Simulation summary

| crystal | space group | theory | result |
|---|---|---|---|
| Sr2FeScO5 | Cmc21, No. 36 | HSE06 hybrid DFT | maximum magnitude of the atomic-sphere moment μ(Fe) 3.76 Bohr magnetons; maximum magnitude of the atomic-sphere moment μ(O) 0.21 Bohr magnetons |
| Sc3Ga5O12 | Ia-3d, No. 230 | r2SCAN meta-GGA | B/G 2.11; speed of sound (longitudinal) 7.51 km s⁻¹; transverse speed of sound 4.05 km s⁻¹; mean sound speed 4.52 km s⁻¹; T_Debye 611 K; minimum phonon thermal conductivity 1.8 W/(m·K) |